First-principles data

According to r2SCAN, Ba4CaZn intermetallic (space group P4/mmm) (remark: metallic, and in good metals electrons carry most of the heat) has a K/G of 1.71, a P-wave velocity VP of 2.50 km s⁻¹, a shear sound velocity of 1.44 km s⁻¹, an average acoustic velocity of 1.59 km s⁻¹, a characteristic Debye temperature Θ of 128 K and a minimum lattice thermal conductivity κ_min of 0.22 W m-1 K-1.
According to r2SCAN, scandium molybdenum carbide (Sc5Mo2C7) (space group Cmmm) (remark: metallic, and in good metals electrons carry most of the heat) has a K/G of 1.72, a P-wave velocity VP of 8.10 km s⁻¹, a shear sound velocity of 4.63 km s⁻¹, an average acoustic velocity of 5.15 km s⁻¹, a characteristic Debye temperature Θ of 659 K and a minimum lattice thermal conductivity κ_min of 1.8 W m-1 K-1.
According to r2SCAN, Ca2NiCuSn4 intermetallic (space group Amm2) (remark: metallic, and in good metals electrons carry most of the heat) has a K/G of 2.43, a P-wave velocity VP of 4.02 km s⁻¹, a shear sound velocity of 2.07 km s⁻¹, an average acoustic velocity of 2.32 km s⁻¹, a characteristic Debye temperature Θ of 242 K and a minimum lattice thermal conductivity κ_min of 0.56 W m-1 K-1.
According to r2SCAN, silver copper zinc fluoride (Ag2CuZnF6) (space group P21/c) has a K/G of 3.51, a P-wave velocity VP of 4.24 km s⁻¹, a shear sound velocity of 1.93 km s⁻¹, an average acoustic velocity of 2.17 km s⁻¹, a characteristic Debye temperature Θ of 279 K and a minimum lattice thermal conductivity κ_min of 0.84 W m-1 K-1.
At the r2SCAN level, barium palladium hydride (Ba2PdH4) (space group Pnma) shows a K/G of 1.73, a P-wave velocity VP of 3.65 km s⁻¹, a shear sound velocity of 2.08 km s⁻¹, an average acoustic velocity of 2.31 km s⁻¹, a characteristic Debye temperature Θ of 268 K and a minimum lattice thermal conductivity κ_min of 0.66 W m-1 K-1.
According to r2SCAN, Ru2ZrSn intermetallic (space group P4/mmm) (remark: metallic, and in good metals electrons carry most of the heat) has a K/G of 2.04, a P-wave velocity VP of 5.73 km s⁻¹, a shear sound velocity of 3.12 km s⁻¹, an average acoustic velocity of 3.48 km s⁻¹, a characteristic Debye temperature Θ of 406 K and a minimum lattice thermal conductivity κ_min of 1.0 W m-1 K-1.
According to r2SCAN, Ge1 Li2 S4 Zn1 (space group Pc) has a K/G of 2.03, a P-wave velocity VP of 5.08 km s⁻¹, a shear sound velocity of 2.77 km s⁻¹, an average acoustic velocity of 3.09 km s⁻¹, a characteristic Debye temperature Θ of 339 K and a minimum lattice thermal conductivity κ_min of 0.80 W m-1 K-1.
According to r2SCAN, Sc6PdIn2 intermetallic (space group P-62m) (remark: metallic, and in good metals electrons carry most of the heat) has a K/G of 1.97, a P-wave velocity VP of 5.00 km s⁻¹, a shear sound velocity of 2.75 km s⁻¹, an average acoustic velocity of 3.07 km s⁻¹, a characteristic Debye temperature Θ of 322 K and a minimum lattice thermal conductivity κ_min of 0.73 W m-1 K-1.
According to r2SCAN, Ge1 La2 Mo1 O8 (space group I-4) has a K/G of 3.99, a P-wave velocity VP of 5.50 km s⁻¹, a shear sound velocity of 2.38 km s⁻¹, an average acoustic velocity of 2.69 km s⁻¹, a characteristic Debye temperature Θ of 335 K and a minimum lattice thermal conductivity κ_min of 1.0 W m-1 K-1.
At the r2SCAN level, LuSn2 (space group Cmcm) (remark: metallic, and in good metals electrons carry most of the heat) shows a K/G of 1.66, a P-wave velocity VP of 3.62 km s⁻¹, a shear sound velocity of 2.09 km s⁻¹, an average acoustic velocity of 2.32 km s⁻¹, a characteristic Debye temperature Θ of 236 K and a minimum lattice thermal conductivity κ_min of 0.51 W m-1 K-1.
According to r2SCAN, Al1 Hf4 N2 S1 (space group P-6m2) (remark: metallic, and in good metals electrons carry most of the heat) has a K/G of 1.59, a P-wave velocity VP of 5.42 km s⁻¹, a shear sound velocity of 3.17 km s⁻¹, an average acoustic velocity of 3.52 km s⁻¹, a characteristic Debye temperature Θ of 425 K and a minimum lattice thermal conductivity κ_min of 1.1 W m-1 K-1.
According to r2SCAN, Ca1 O10 P2 Zn2 (space group C2/c) has a K/G of 2.96, a P-wave velocity VP of 4.86 km s⁻¹, a shear sound velocity of 2.34 km s⁻¹, an average acoustic velocity of 2.63 km s⁻¹, a characteristic Debye temperature Θ of 329 K and a minimum lattice thermal conductivity κ_min of 0.93 W m-1 K-1.
According to r2SCAN, platinum tin antimonide (Pt3Sn2Sb) (space group Cmcm) (remark: metallic, and in good metals electrons carry most of the heat) has a K/G of 3.16, a P-wave velocity VP of 3.99 km s⁻¹, a shear sound velocity of 1.88 km s⁻¹, an average acoustic velocity of 2.12 km s⁻¹, a characteristic Debye temperature Θ of 231 K and a minimum lattice thermal conductivity κ_min of 0.58 W m-1 K-1.
At the r2SCAN level, lanthanum tantalum oxide (LaTa3O9) (space group Pnma) shows a K/G of 1.83, a P-wave velocity VP of 6.15 km s⁻¹, a shear sound velocity of 3.46 km s⁻¹, an average acoustic velocity of 3.85 km s⁻¹, a characteristic Debye temperature Θ of 498 K and a minimum lattice thermal conductivity κ_min of 1.4 W m-1 K-1.
According to r2SCAN, SrF2 (space group Pnma) has a K/G of 2.50, a P-wave velocity VP of 4.89 km s⁻¹, a shear sound velocity of 2.50 km s⁻¹, an average acoustic velocity of 2.80 km s⁻¹, a characteristic Debye temperature Θ of 340 K and a minimum lattice thermal conductivity κ_min of 0.92 W m-1 K-1. Experiment gives SrF2 (cubic, Fm-3m) a Debye temperature of 378 K (single crystal). Experiment gives SrF2 (fluorite, Fm-3m) a longitudinal speed of sound of 5.248 km/s (295 K, Hill average of single-crystal constants, ultrasonic pulse) and a transverse speed of sound of 2.857 km/s (298 K, Hill average of single-crystal constants, ultrasonic pulse).
According to r2SCAN, fcc Nd (space group Fm-3m) (remark: metallic, and in good metals electrons carry most of the heat) has a K/G of 2.00, a P-wave velocity VP of 2.87 km s⁻¹, a shear sound velocity of 1.57 km s⁻¹, an average acoustic velocity of 1.76 km s⁻¹, a characteristic Debye temperature Θ of 159 K and a minimum lattice thermal conductivity κ_min of 0.31 W m-1 K-1. In experiments on Nd (P63/mmc), the transverse speed of sound is 1440 m/s. In experiments on Nd (hexagonal, P63/mmc), the Debye temperature is 148 K. In experiments on Nd (α-La type (dhcp), P63/mmc), the longitudinal speed of sound is 2720 m/s.